Simulation summary

In the lab, unstrained WS2 (2H, P63/mmc) shows a band gap of 1.3 eV (indirect).
Q: What does GW (G0W0 from LDA) give for WS2 [No. 194] ((0001) biaxial strain, ε = -2%)?
A: The calculated energy gap is 1.30 eV.

Task: estimate the GGA-PBEsol result for Sn3SiO8 [No. 71] ((001) biaxial strain, ε = +1.5%).
Answer: calculated energy gap 1.12 eV

Task: estimate the WC result for ScInN2 [No. 166] (+1.6% [0001] uniaxial strain).
Answer: calculated energy gap 1.72 eV

Measurements on TeO2 (amorphous) find an optical gap of 3.79 eV (UV optical absorption).
Q: What does PBE+D3(BJ) give for rutile-type TeO2?
A: The calculated energy gap is 0.00 eV.

Task: estimate the AM05 result for K3CoF6 [Fm-3m].
Answer: calculated energy gap 0.00 eV

As measured, NaSbO3 (ilmenite, R-3) has a band gap of 3.6 eV.
Task: estimate the B3LYP result for NaSbO3 [R3c].
Answer: calculated energy gap 3.33 eV

Q: What does LDA (VWN) give for Si3C [No. 160] (-2% [0001] uniaxial strain)?
A: The calculated energy gap is 0.00 eV.

Q: What does r²SCAN+rVV10 give for Al5P2As2Sb [No. 119]?
A: The calculated energy gap is 1.19 eV.